Computed values

We ran PBE0-D3(BJ)/SMD//B3LYP-D4 on the breaking of the Si-N bond by HF<sub>2</sub>⁻(aq) in SiN_x modeled as the cluster Si(NHSiH<sub>3</sub>)(NH<sub>2</sub>)<sub>2</sub>-NHSiH<sub>3</sub> (3 extra explicit H2O, [etchant] = 1 M, associative pathway) (remark: this method missed its lab check) and found that its ΔG for forming the fourth intermediate, an adduct, from the isolated reactants at 25 °C is 14.2 kJ/mol, its free energy of intermediate 5 (adduct) at 25 °C with respect to the separated reactants is 13.5 kJ/mol, its Gibbs free energy change at 25 °C on going from the separated reactants to transition state 4 (breaking of the Si-N bond) is 19.5 kJ/mol and its Gibbs free energy of the product complex relative to the separated reactants at 25 °C is -26.8 kJ/mol.

We ran ωB97M-V/SMD//B3LYP-D4 on aqueous acidic Si–N hydrolysis in a silicon nitride cluster model (ring SiF<sub>2</sub>NH(SiH<sub>2</sub>NH)<sub>2</sub>, site SiF<sub>2</sub>-NH, acid H<sub>3</sub>O⁺) (3 extra explicit H2O, [etchant] = 1 M, associative pathway) (remark: this method missed its lab check) and found that its ΔG for forming the fourth intermediate, an adduct, from the isolated reactants at 25 °C is 32.0 kJ/mol, its free energy of intermediate 5 (adduct) at 25 °C with respect to the separated reactants is 16.2 kJ/mol, its Gibbs energy of the fifth transition state relative to the separated reactants (Si-O forms, 25 °C) is 27.2 kJ/mol, its ΔG(INT6) vs. separated reactants (adduct, 25 °C) is -27.8 kJ/mol, its ΔG(INT7) vs. separated reactants (adduct, 25 °C) is 3.6 kJ/mol and its Gibbs energy of the seventh transition state relative to the separated reactants (Si-N breaks, 25 °C) is 21.4 kJ/mol.

We ran LC-ωPBE-D3(BJ)/SMD//B3LYP-D4 on Si–O bond scission in aqueous Si(OSiH<sub>3</sub>)F<sub>2</sub>-OSiH<sub>3</sub>, a molecular model of SiO<sub>2</sub>, by H2O with the aid of HF (3 extra explicit H2O, [etchant] = 1 M, associative pathway) (remark: this method missed its lab check) and found that its ΔG for forming the fourth intermediate, an adduct, from the isolated reactants at 25 °C is 57.8 kJ/mol, its Gibbs free energy change at 25 °C on going from the separated reactants to transition state 4 (breaking of the Si-O bond) is 61.4 kJ/mol and its Gibbs free energy of the product complex relative to the separated reactants at 25 °C is 38.7 kJ/mol.

When the aqueous cleavage of the Si-N bond of SiH(NH2)2-NHSiH3 (a cluster model of hydrogen-rich nitride or polysilazane) by HF (3 further explicit waters, etchant at 1 mol/L, associative path) is calculated with LC-ωPBE-D3(BJ)/SMD//B3LYP-D4 (remark: this method missed its lab check), the ΔG for forming the fourth intermediate, an adduct, from the isolated reactants at 25 °C is -32.2 kJ/mol, the Gibbs energy of the fifth transition state relative to the separated reactants (Si-N breaks and H transfer, 25 °C) is -14.2 kJ/mol and the Gibbs free energy of the product complex relative to the separated reactants at 25 °C is -93.3 kJ/mol.

When the aqueous cleavage of the Si-O bond of Si(OSiH3)F2-OSiH3 (a cluster model of SiO2) by water (helped by NH4⁺) (3 extra explicit H2O, [etchant] = 1 M, associative pathway) is calculated with LC-ωPBE-D3(BJ)/SMD//B3LYP-D4 (remark: this method missed its lab check), the ΔG for forming the fourth intermediate, an adduct, from the isolated reactants at 25 °C is 52.8 kJ/mol, the Gibbs free energy change at 25 °C on going from the separated reactants to transition state 4 (breaking of the Si-O bond) is 58.7 kJ/mol and the Gibbs free energy of the product complex relative to the separated reactants at 25 °C is 39.6 kJ/mol.

We ran ωB97M-V/SMD//B3LYP-D4 on the aqueous cleavage of the Si-N bond of Si(NH2)2F-NHSiH3 (a cluster model of silicon nitride) by NH2OH (by its O) (3 extra explicit H2O, [etchant] = 1 M, associative pathway) (remark: this method missed its lab check) and found that its ΔG for forming the fourth intermediate, an adduct, from the isolated reactants at 25 °C is 8.8 kJ/mol, its Gibbs energy of the fifth transition state relative to the separated reactants (Si-O forms, 25 °C) is 39.1 kJ/mol, its free energy of intermediate 5 (adduct) at 25 °C with respect to the separated reactants is -40.0 kJ/mol, its ΔG(INT6) vs. separated reactants (adduct, 25 °C) is 15.0 kJ/mol, its ΔG(INT7) vs. separated reactants (adduct, 25 °C) is 4.6 kJ/mol and its Gibbs energy of the eighth transition state relative to the separated reactants (Si-N breaks, 25 °C) is 6.5 kJ/mol.

When H<sub>3</sub>O⁺-mediated hydrolysis of the Si–N bond of the SiO_xN_y model cluster Si(OSiH<sub>3</sub>)(NH<sub>2</sub>)<sub>2</sub>-NHSiH<sub>3</sub> in water (3 extra explicit H2O, [etchant] = 1 M, associative pathway) is calculated with PBE0-D3(BJ)/SMD//B3LYP-D4 (remark: this method missed its lab check), the ΔG for forming the fourth intermediate, an adduct, from the isolated reactants at 25 °C is -30.1 kJ/mol, the G<sub>rel</sub> of the fifth TS (3 H transfers) at 25 °C, referenced to the free reactants is -16.3 kJ/mol, the free energy of intermediate 5 (adduct) at 25 °C with respect to the separated reactants is -70.1 kJ/mol, the Gibbs energy of the sixth activated complex (Si-N cleavage) minus the summed Gibbs energies of the isolated reactants at 25 °C is -48.5 kJ/mol and the Gibbs free energy of the product complex relative to the separated reactants at 25 °C is -94.8 kJ/mol.

We ran PBE0-D3(BJ)/SMD//B3LYP-D4 on Si–O bond cleavage in SiF<sub>3</sub>-OSi(OH)<sub>3</sub> (a cluster model of SiO<sub>2</sub>) by aqueous F⁻ in the presence of NH<sub>4</sub>⁺ (3 extra explicit H2O, [preassociated etchant] = 1 M, associative mechanism) (remark: this method missed its lab check) and found that its ΔG for forming the fourth intermediate, an adduct, from the isolated reactants at 25 °C is -0.3 kJ/mol, its G<sub>rel</sub> of the 5th TS (Si-O bond scission, T = 25 °C, referenced to separated reactants) is -0.5 kJ/mol and its Gibbs free energy of the product complex relative to the separated reactants at 25 °C is -27.7 kJ/mol.

When the aqueous cleavage of the Si-N bond of Si(NHSiH3)(NH2)2-NHSiH3 (a cluster model of silicon nitride) by acid hydrolysis with H3O⁺ (3 further explicit waters, etchant at 1 mol/L, associative path) is calculated with ωB97M-V/C-PCM//B3LYP-D4 (remark: this method missed its lab check), the ΔG for forming the fourth intermediate, an adduct, from the isolated reactants at 25 °C is -41.2 kJ/mol, the G<sub>rel</sub> of the 5th TS (Si-N bond scission, T = 25 °C, referenced to separated reactants) is -33.7 kJ/mol and the Gibbs free energy of the product complex relative to the separated reactants at 25 °C is -99.0 kJ/mol.

When Si nitride Si-N scission by HF (Si(NH<sub>2</sub>)<sub>2</sub>F-NHSiH<sub>3</sub> cluster, aqueous phase) (6 extra explicit H2O, [etchant] = 1 M, associative pathway) is calculated with r2SCAN-D4/SMD//B3LYP-D4 (remark: this method missed its lab check), the ΔG for forming the fourth intermediate, an adduct, from the isolated reactants at 25 °C is -82.3 kJ/mol, the TS5 Gibbs free energy w.r.t. reactants at infinite separation (H transfer, 25 °C) is -59.7 kJ/mol, the free energy of intermediate 5 (adduct) at 25 °C with respect to the separated reactants is -57.2 kJ/mol, the Gibbs energy of the sixth transition state relative to the separated reactants (H transfer, 25 °C) is -50.1 kJ/mol, the ΔG(INT6) vs. separated reactants (adduct, 25 °C) is -43.2 kJ/mol and the Gibbs energy of the seventh transition state relative to the separated reactants (Si-N breaks, 25 °C) is -27.7 kJ/mol.

We ran PBE0-D3(BJ)/SMD//B3LYP-D4 on the water-induced splitting of the Si–N linkage of Si(NH2)3-NHSi(OH)3 (a molecular model of silicon nitride) in aqueous media (3 additional explicit water molecules, pure water, associative mechanism) (remark: this method missed its lab check) and found that its ΔG for forming the fourth intermediate, an adduct, from the isolated reactants at 25 °C is 2.3 kJ/mol, its G<sub>rel</sub> of the 5th TS (Si-N bond scission, T = 25 °C, referenced to separated reactants) is 23.8 kJ/mol and its Gibbs free energy of the product complex relative to the separated reactants at 25 °C is -70.4 kJ/mol.

When the rupture of the Si–N bond of Si(NH<sub>2</sub>)<sub>2</sub>(OH)-NHSiH<sub>3</sub> (a model cluster for silicon nitride) by a water molecule with the aid of the F⁻ anion in aqueous solution (3 extra explicit H2O, [etchant] = 1 M, associative pathway) is calculated with LC-ωPBE-D3(BJ)/SMD//B3LYP-D4 (remark: this method missed its lab check), the ΔG for forming the fourth intermediate, an adduct, from the isolated reactants at 25 °C is 21.6 kJ/mol, the G<sub>rel</sub> of the 5th TS (Si-N bond scission, T = 25 °C, referenced to separated reactants) is 44.0 kJ/mol and the Gibbs free energy of the product complex relative to the separated reactants at 25 °C is -6.0 kJ/mol.